First-principles data

Within r²SCAN, Ce4N2SCl (P2/m) is found to have a formation energy of -1.9 eV/atom. Cs₂LaPrS₄ (P2/m) was studied in r2SCAN+rVV10, where its formation energy equals -2.2 eV/atom.